Simulation summary

[HISS] an O vacancy near the interface of amorphous Al2O3 on amorphous InGaZnO4, 2.5 Å into the amorphous InGaZnO4 from interface 2 (remark: one site in one model; one charge is only metastable; the glass itself may hold the carrier; a nearby site is lower; a lower state of another sort isn't counted; a lower structure may be missing; the same calculation in HSE06 missed its lab check): thermodynamic charge-state transition energy (+2/+1) measured from the valence band top of amorphous InGaZnO₄ = 4.04 eV
[rev-vdW-DF2//r2SCAN+rVV10] amorphous SiO₂ with 4.1 OH/nm², reaction O-H* + WF6 → O-WF5* + HF at a full inhibitor layer of acetic acid (bound by AcOH + OH* → C2H3O2* + H2O; 3.4 per nm²), 1.45 nm² cell (remark: not checked against measurements; one patch of a glass that a learned potential made; the slab has a lower form): transition-state energy relative to the separated reactants = 1.64 eV, barrier height measured from the adsorbed state = 1.96 eV, increase in TS energy caused by the inhibitor, relative to the uninhibited surface, each at its best site = 1.44 eV, reaction energy to the adsorbed products, relative to the separated reactants = 0.79 eV, E(separated products) − E(separated reactants) = 0.98 eV